Computed values

compound & symmetry & method & hole mass (in the ab plane) [m_e] \\
\hline
SrMg₃₀NiO₃₂ & P4/mmm & r2SCAN+U & 8.2 \\